First-principles data

We ran TASK on the (001) facet of tetragonal Zr5Te4 [I4/m] (7.6 Å thick layer) and found that its work function is 3.2 eV.

We ran rev-vdW-DF2 on the (001) facet of tetragonal Au4Cu4Ge [I4/mmm] (7.5 Å thick layer) and found that its work function is 5.1 eV.

When the (001) facet of monoclinic Sc3Te4 [C2/m] (12.6 Å thick layer) is calculated with DFT (PBEsol), the work function is 4.7 eV.

When the (100) surface of Nb2Ni [I4/mcm] (12.3 Å film) is calculated with DFT-LDA, the work function is 3.9 eV.

When a (001)-oriented slab of Y2Sb (thickness of about 8 Å, with substitution of the outermost Y by Lu) is calculated with HSE12s, the work function is 2.6 eV.

We ran r2SCAN meta-GGA on the (010) facet of monoclinic Au2Ag7Ga2 [C2/m] (12.0 Å thick layer) and found that its work function is 4.4 eV.

We ran HSE06 hybrid DFT on the (101) surface of WNi3Zn2 [P4/mmm] (12.9 Å film) and found that its work function is 4.4 eV.

We ran HSE06 hybrid DFT on the (100) facet of tetragonal YbNi2Ge2 [I4/mmm] (6.0 Å thick layer) and found that its work function is 3.9 eV.

We ran r2SCAN meta-GGA on the (311) facet of fluorite-type AuIn2 (7.9 Å thick layer) and found that its work function is 4.3 eV.

When a (100)-oriented slab of Ca3Mg2Zn2 (film thickness ~11 Å, plane indexed on the ordered lattice) is calculated with HISS, the work function is 3.2 eV.

When the (100) facet of tetragonal Zr2Zn3 [P4/mbm] (6.5 Å thick layer) is calculated with DFT (PBEsol), the work function is 3.4 eV.

We ran DFT-LDA on the (10-10) facet of hexagonal Hf6GaBi2 [P-62m] (13.1 Å thick layer) and found that its work function is 4.0 eV.

When a (100) film of CaAu2In2 (about 9 Å thick (on the ordered crystal's own axes), with Sn for the outermost In) is calculated with WC, the work function is 3.9 eV.

When the (11-20) facet of rhombohedral Sc4Ag2CuAl [R-3m] (11.8 Å thick layer) is calculated with DFT (PBEsol), the work function is 3.7 eV.

We ran r2SCAN meta-GGA on the (100) facet of tetragonal MoRu4Al3 [I4/mmm] (10.6 Å thick layer) and found that its work function is 4.9 eV.

We ran HSE06 hybrid DFT on the (010) facet of monoclinic Au8CuGe2 [C2/m] (5.3 Å thick layer) and found that its work function is 4.9 eV.

When the (001) facet of monoclinic IrSbAs [P21/c] (11.7 Å thick layer) is calculated with HISS, the work function is 4.8 eV.

We ran DFT (PBEsol) on the (001) facet of tetragonal MgZrSb [I4/mmm] (22.1 Å thick layer) and found that its work function is 3.6 eV.

When the (10-11) facet of hexagonal CaPt6B2 [P6/mmm] (3.6 Å thick layer) is calculated with HSE06 hybrid DFT, the work function is 4.7 eV.

We ran r2SCAN+SOC on the (100) facet of tetragonal LaIr2GeSi [I4mm] (8.3 Å thick layer) and found that its work function is 4.0 eV.

We ran HSE06 hybrid DFT on the (11-20) facet of rhombohedral TiCuAl2 [R-3m] (5.6 Å thick layer) and found that its work function is 3.9 eV.

When the (110) surface of RuCo2Al3 [P4/mmm] (6.1 Å film) is calculated with HSE06 hybrid DFT (remark: doubtful: the cells may be in different spin or electronic states, so their differences needn't come from the stated change), the work function is 4.7 eV.

When the (110) facet of tetragonal Mg3TiNi4 [P4/mmm] (10.5 Å thick layer) is calculated with r2SCAN meta-GGA, the work function is 4.1 eV.

We ran r2SCAN meta-GGA on the (110) facet of tetragonal Ru3PtGeSi3 [P4mm] (8.5 Å thick layer) and found that its work function is 4.8 eV.

We ran DFT (PBEsol) on the (001) facet of orthorhombic YbNiGa [Pnma] (7.3 Å thick layer) and found that its work function is 3.0 eV.

We ran DFT (PBEsol) on the (10-10) facet of hexagonal Mg3Y3RhPd2 [P-62m] (19.0 Å thick layer) and found that its work function is 3.2 eV.

We ran DFT-LDA on the (110) facet of cubic TiFeCuAl [F-43m] (4.1 Å thick layer) and found that its work function is 4.3 eV.

We ran HISS+SOC on a (010)-oriented slab of MgPd3P (thickness ≈ 8 Å, indices referred to the ordered cell, Li substituted for the outermost Mg) and found that its work function is 4.4 eV.

We ran r2SCAN meta-GGA on the (100) facet of tetragonal Mg2Ru2P [P4/mbm] (9.0 Å thick layer) and found that its work function is 3.5 eV.

When the (110) surface of Ba2SrZn [P4mm] (5.7 Å film) is calculated with vdW-DF2, the work function is 2.8 eV.

When the (010) surface of Nb2VSe4 [C2/m] (5.2 Å film) is calculated with r2SCAN meta-GGA (remark: not the ground state; doubtful), the work function is 4.8 eV.

When the (11-20) facet of rhombohedral CoCu5Al [R3m] (5.1 Å thick layer) is calculated with DFT (PBEsol), the work function is 4.4 eV.